YCuSn (P6$_3$mc) was studied in PBEsol, harmonic, where its lowest optical phonon at Γ (negative if imaginary) by PBEsol equals 103 cm⁻¹, its highest phonon at Γ without the LO shift by PBEsol equals 196 cm⁻¹, its lowest phonon among the waves that double the cell (negative if imaginary) by PBEsol equals 67 cm⁻¹, its most imaginary phonon (negative, or 0 if there is none) by PBEsol equals 0 cm⁻¹, its top of the phonon spectrum by PBEsol equals 206 cm⁻¹ and its mean phonon frequency by PBEsol equals 137 cm⁻¹.